Within MACE-MPA-0 (machine-learned potential), a neutral N vacancy in Sc3MgN (space group #221) (35-atom supercell, referenced to the pure elements) is found to have a defect formation energy of 4.07 eV. Within PET-OMat-S (machine-learned potential), a neutral As vacancy (next to 2 B and 2 Ga) in Ga3B2As5 (space group Imm2) (50-atom cell, from the pure elements) is found to have a defect formation energy of 2.46 eV. The (010) surface of V3W3Cr2 (space group Immm) (6.4 Å film) was studied in HSE, where its work function equals 4.92 eV. The (10-10) facet of InNi2La (space group #166) (7.7 Å thick film) was studied in r²SCAN, where its mean distance to the nearest neighbour equals 2.576 Å, its distance between the film's outermost nuclei equals 6.494 Å and its shortest distance between two atoms equals 2.390 Å.